DFT results

disordered RuO2 layer on Ru(0001), with 3.8 OH per nm² (a model of ruthenium's native oxide), reaction O-H* + Hf(NMe2)4 → O-Hf(NMe2)3* + HNMe2 (Hf(NMe2)4 = tetrakis(dimethylamido)hafnium) at a full inhibitor layer of butanethiol (bound by BuSH + OH* → C4H9S* + H2O; 3.8 per nm²), less one molecule per cell,, 1.57 nm² cell by r2SCAN+rVV10 (remark: an unconfirmed saddle; one patch of a glass that a learned potential made; the reference layer relaxed to a lower form) => Bader charge of the reacting O atom at the transition state -1.06 e, Bader charge of the reacting H atom at the transition state 0.56 e, Bader charge of the reacting Hf atom at the transition state 2.41 e, Bader charge of the reacting N atom at the transition state -1.27 e
hydroxylated m-ZrO2(-111) with 4.5 bridging OH/nm², reaction MoCl5 → MoCl4* + Cl* at a full inhibitor layer of butanal (bound by butanal + H* → C4H9O*; 3.0 per nm²), less one molecule per cell,, surface cell area 1.33 nm² by rev-vdW-DF2//r2SCAN+rVV10 (remark: not checked against measurements; in the adsorbed product the ligand only bridges to the surface; other bonds change too) => reaction energy (from the separated reactants to the adsorbed products) -2.85 eV
non-crystalline HfO2 with 6.7 surface OH groups per square nanometer, tetraisopropoxohafnium adsorbed on a full inhibitor layer of acetic acid (bound by AcOH + OH* → C2H3O2* + H2O; 6.7 per nm²), surface cell area 1.19 nm² by rev-vdW-DF2//r2SCAN+rVV10 (remark: not checked against measurements; crowded by its periodic images; one patch of a glass that a learned potential made) => molecular adsorption energy (negative if bound) -0.94 eV
clean TiN(100), reaction Ru(tmm)(CO)3 → Ru(tmm)(CO)2* + CO* (Ru(tmm)(CO)3 = tricarbonyl(trimethylenemethane)ruthenium) at a full inhibitor layer of 1-hexyne (bound by BuCCH → C6H9* + ½ H2; 5.6 per nm²), less one molecule per cell,, in-plane cell area 1.78 nm², pressure of the gas 10 Pa by transition-state theory on optB88-vdW//r2SCAN+rVV10 (remark: not checked against measurements; from a constrained structure, not a true saddle; the top may be a constrained point on the way into the layer; with estimated vibrations) => Arrhenius activation energy of the reaction from the adsorbed state (250 °C) 0.74 eV, log10 of the rate constant of the reaction from the adsorbed state in s⁻¹ (250 °C) 4.9, log10 of the reverse rate constant in s⁻¹ (250 °C) 9.3, log10 of the forward rate per site in s⁻¹, ignoring the reverse reaction (250 °C) -2.5
bare Mo(110), reaction Mo(CO)6 → Mo(CO)6* (between the inhibitors) at a full inhibitor layer of C6H6 (bound by C6H6 → C6H5* + ½ H2; 2.6 per nm²), 1.54 nm² cell, gas at 10 Pa by transition-state theory on optB88-vdW//r2SCAN+rVV10 (remark: not checked against measurements; from a constrained structure, not a true saddle; the inhibitors move aside, over an unknown barrier; the top is only an upper limit; the top may be a constrained point on the way into the layer; with estimated vibrations) => Arrhenius activation energy of the reaction from the adsorbed state (250 °C) 0.54 eV, log10 of the rate constant of the reaction from the adsorbed state in s⁻¹ (250 °C) 4.1, log10 of the reverse rate constant in s⁻¹ (250 °C) -11.4, log10 of the reaction probability per collision (250 °C) -7.4
non-crystalline Ta2O5 with 4.7 surface OH groups per square nanometer, reaction Ru(cymene)(chd) → Ru(cymene)* + chd (Ru(cymene)(chd) = (1,3-cyclohexadiene)(p-cymene)ruthenium), surface cell area 1.27 nm² by optB88-vdW//r2SCAN+rVV10 (remark: r2SCAN+rVV10 missed its lab check on barriers; a lower path may exist; one patch of a glass that a learned potential made; the slab has a lower form) => activation barrier (from the adsorbed state) 2.25 eV, transition-state energy (relative to the separated reactants) 0.62 eV
W-terminated WC(0001), bare, MoO2Cl2 adsorbed, surface cell area 0.88 nm² by rev-vdW-DF2//r2SCAN+rVV10 (remark: not checked against measurements; a bond of the adsorbed molecule is much longer than in the gas; a lower, reacted state exists; a structure isn't fully relaxed) => molecular adsorption energy (negative if bound) -4.07 eV
NH2/NH-terminated amorphous Si3N4 (4.3 NH2/nm², 4.3 NH/nm²), reaction N-H* + HfCl4 → N-HfCl3* + HCl at a full inhibitor layer of octylphosphonic acid (bound by OctPO3H2 + NH2* → PC8H18O3* + NH3; 4.3 per nm²), in-plane cell area 1.16 nm², pressure of the gas 10 Pa by transition-state theory on r2SCAN+rVV10 (remark: not checked against measurements; from a constrained structure, not a true saddle; its edge-sharing tetrahedra may be unusually reactive; one patch of a glass that a learned potential made; the final products' energy is unknown; the slab has a lower form; with estimated vibrations) => log10 of the net rate per site in s⁻¹, ignoring competing reactions (150 °C) -40.1, log10 of the net rate per site in s⁻¹, ignoring competing reactions (250 °C) -32.8, log10 of the net rate per site in s⁻¹, ignoring competing reactions (350 °C) -27.8
amorphous SiO2 with 4.1 OH per nm², reaction O-[C3H9Si]* + LaCp3 → O-La(C5H5)2* + [C3H9Si]C5H5 (LaCp3 = tris(cyclopentadienyl)lanthanum) at a full inhibitor layer of (dimethylamino)trimethylsilane (bound by SiMe3(NMe2) + H* → SiC3H9* + C2H7N; 2.8 per nm²), 1.45 nm² cell, gas at 10 Pa by transition-state theory on r2SCAN+rVV10 (remark: not checked against measurements; a higher saddle may lie on the way; from a constrained structure, not a true saddle; one patch of a glass that a learned potential made; the slab has a lower form; the true top may be higher; with estimated vibrations) => log10 of the net rate per site in s⁻¹, ignoring competing reactions (150 °C) -21.2, log10 of the net rate per site in s⁻¹, ignoring competing reactions (250 °C) -17.5, log10 of the net rate per site in s⁻¹, ignoring competing reactions (350 °C) -14.9
pristine Cu(111), reaction [C6H6N]* + TiBr4 → Br* + [C6H6N]TiBr3 at a full inhibitor layer of aniline (bound by aniline → C6H6N* + ½ H2; 5.4 per nm²), less one molecule per cell,, in-plane cell area 1.48 nm², pressure of the gas 10 Pa by transition-state theory on r2SCAN+rVV10 (remark: not checked against measurements; a lower path may exist; from a constrained structure, not a true saddle; the top may be a constrained point on the way into the layer; with estimated vibrations) => log10 of the net rate per site in s⁻¹, ignoring competing reactions (250 °C) -9.6, log10 of the net rate per site in s⁻¹, ignoring competing reactions (400 °C) -7.5, log10 of the net rate per site in s⁻¹, ignoring competing reactions (550 °C) -6.2
pristine Ru(0001), triisobutylaluminium adsorbed on a full inhibitor layer of (dimethylamino)trimethylsilane (bound by SiMe3(NMe2) → SiC5H14N* + ½ H2; 1.9 per nm²), less one molecule per cell,, surface cell area 1.57 nm² by r2SCAN+rVV10 (remark: not checked against measurements) => molecular adsorption energy (negative if bound) -2.29 eV
non-crystalline Al2O3 with 7.2 surface OH groups per square nanometer, reaction C5H7O2* + H2O → Hacac + OH* at a full inhibitor layer of acetylacetone (enol) (bound by Hacac + OH* → C5H7O2* + H2O; 3.6 per nm²), in-plane cell area 1.11 nm², pressure of the gas 10 Pa by transition-state theory on optB88-vdW//r2SCAN+rVV10 (remark: r2SCAN+rVV10 missed its lab check on layers' densities and losses; one patch of a glass that a learned potential made; the loss may only thin the layer; the slab has a lower form; the top comes before the co-reactant splits) => log10 of the net rate per site in s⁻¹, ignoring competing reactions (150 °C) -4.5, log10 of the net rate per site in s⁻¹, ignoring competing reactions (250 °C) -3.3, log10 of the net rate per site in s⁻¹, ignoring competing reactions (350 °C) -2.5, log10 of the net rate per site in s⁻¹, ignoring competing reactions (450 °C) -1.9